DFT (PBEsol) gives AlGa2PSb2 (#119) a compression modulus of 60 GPa.
DFT (PBEsol) predicts that strontium calcium telluride (SrCaTe2) (#166) has a compression modulus of 38 GPa.